DFT results

Q: What does r2SCAN meta-GGA give for SrFe₂OS₂ [No. 59]?
A: The ρ is 4.13 g/cm³, the decomposition energy (negative if stable) is -7 meV atom⁻¹ and the atomisation energy per atom is 4.80 eV per atom.

Task: estimate the r2SCAN meta-GGA result for the (110) surface of Mn4FeAl5 [P4/mmm].
Answer: E_vac − EF 4.53 eV

Task: estimate the vdW-DF3-opt2 result for NbTeSe [No. 186].
Answer: formation enthalpy -0.65 eV per atom

Task: estimate the r2SCAN+U result for calcite-type FeBO₃ (remark: without LO-TO splitting).
Answer: top zone-centre optical mode 1227 cm-1

Task: estimate the r2SCAN+rVV10 result for InGa₂N₃ [No. 36].
Answer: magnetic moment per atom 0.00 μB/atom

Q: What does r2SCAN meta-GGA give for the (100) surface of Ti5GeSi2 [Cmcm]?
A: The surface formation energy is 2.30 J m-2.

Q: What does r2SCAN meta-GGA give for La₃PTe₂ [No. 12]?
A: The reflectance contrast between polarisations at 633 nm is 2 points, the imaginary part of the interband dielectric function averaged over 800–2500 nm is 10.1, the ⟨σ_abs⟩/V over the 700–1350 nm band for a small sphere in H₂O is 20.4 μm² per μm³ and the ⟨σ_abs⟩/V over the 400–700 nm band for a small sphere in H₂O is 8.4 μm² per μm³.

Q: What does r2SCAN meta-GGA give for BaB₂Se₆ [No. 64]?
A: The κL along the highest-κ direction at 300 K (r2SCAN, BTE) is 0.69 W/(m·K).

Task: estimate the r2SCAN meta-GGA result for Ni2Se [Cmcm] (remark: the magnetic order is undecided).
Answer: magnetic moment per atom 0.33 μB/atom

Q: What does G₀W₀@r2SCAN give for Ag₂SnTe₂Se [No. 36] (gap: G0W0, wavelength: 248, thickness: 500)?
A: The one-shot GW gap Eg to which the spectrum is adjusted is 0.37 eV.

Task: estimate the r2SCAN meta-GGA result for the (10-17) surface of LiTbSe2 [R-3m].
Answer: surface formation energy 0.43 J m-2

Task: estimate the r2SCAN meta-GGA result for Ni₇Si₃ [No. 12].
Answer: electron-phonon resistivity at 300 K along the direction of highest conductivity 18.23 μΩ·cm